monoclinic ZrO2, Va_{O}-Ti_{Zr} associate, charge +1, spin 1/2, on the O site with 3 Zr at a mean 2.09 Å, about C1 symmetry, nucleus: Zr with 6 O at 2.00 to 2.25 Å, 3.59 Å from the atom with the most spin by DD-PBE0 on HSE06 geometries (remark: hardly checked against measurements for such a metal; the isotropic part is numerically unsure by about 3 MHz; the isotropic part lacks core polarization) => isotropic ⁹¹Zr hyperfine coupling a 5.41 MHz
Hf1 O4 Zr1 [No. 7], W_{Hf}-Si_{Hf} associate, polar orthorhombic phase, Hf and Zr in alternate (001) planes, charge 0, spin 1, about C1 symmetry, nucleus: Zr with 7 O at 2.06 to 2.26 Å, 3.35 Å from the atom with the most spin by DD-PBE0 on HSE06 geometries (remark: hardly checked against measurements for such a metal; the isotropic part is numerically unsure by about 3 MHz; the isotropic part lacks core polarization) => isotropic ⁹¹Zr hyperfine coupling a -8.83 MHz